First-principles data

r2SCAN ΔSCF on r2SCAN+rVV10 geometries gives an N atom (in C7H12HfNO2; bonded to 2 C and Hf; accepting an H bond from O) of the adsorbed product of the step O-Hf(C5H5)(NMe2)2* + H2O2 → O-Hf(C5H5)(NMe2)(OOH)* + HNMe2 (earlier: HfCp(NMe2)3 binds at O-H and loses NMe2 as HNMe2) on α-cristobalite SiO2(101) surface with 4.9 single silanol groups per nm² (surface coverage 0.61 nm⁻²) (remark: not checked against measurements; the product may have lower forms) a core-level N 1s binding-energy shift (relative to N bonded to 2 C and Hf in gaseous HfCp(NMe2)3, a mean over 3 such atoms) of 0.34 eV, an initial-state part of the N 1s shift (relative to N bonded to 2 C and Hf in gaseous HfCp(NMe2)3, a mean over 3 such atoms) of 0.84 eV and a final-state (screening) part of the N 1s shift (relative to N bonded to 2 C and Hf in gaseous HfCp(NMe2)3, a mean over 3 such atoms) of -0.50 eV. hybrid DFT (HSE06) gives a nearest-neighbor Ta_Hf–La_Hf pair in monoclinic HfO2 (charge -1, spin 1/2, about C1 symmetry, nucleus: O with 3 Hf at 2.07 to 2.34 Å, 1 Ta at 2.25 Å and 1 O at 2.38 Å, 2.25 Å from the atom with the most spin) (remark: the sign means little, as η is near 1) a quadrupole coupling eQVzz/h of ¹⁷O of 1.40 MHz and a field-gradient asymmetry η of 0.92. DFT (r2SCAN) predicts that an ordered alloy formed by replacing 1 out of every 16 Mo atoms with Zr in Mo [Im-3m] (charge-neutral Mo15Zr cell with Pm-3m symmetry, uniaxial tensile loading along [100], all other stress components relaxed to zero) has a distance between the Mo-Mo neighbours that the load stretches most (at 0% tensile strain) of 3.213 Å, a distance between the Mo-Mo neighbours that the load stretches most (at 1% tensile strain) of 3.249 Å, a distance between the Mo-Mo neighbours that the load stretches most (at 2.5% tensile strain) of 3.302 Å, a distance between the Mo-Mo neighbours that the load stretches most (at 5% tensile strain) of 3.393 Å, a distance between the Mo-Mo neighbours that the load stretches most (at 7.5% tensile strain) of 3.488 Å and a distance between the Mo-Mo neighbours that the load stretches most (at 10% tensile strain) of 3.586 Å. DFT-PBEsol predicts that the band of the antisymmetric Mo-F stretch of F bonded to Mo (one mode per cell) at the reacting site after the step MoF6 → MoF5* + F* on bare α-Al2O3(0001) slab (cell area 1.4 nm²) (remark: the product may have lower forms) has a mean length of the stretching bonds of 1.852 Å.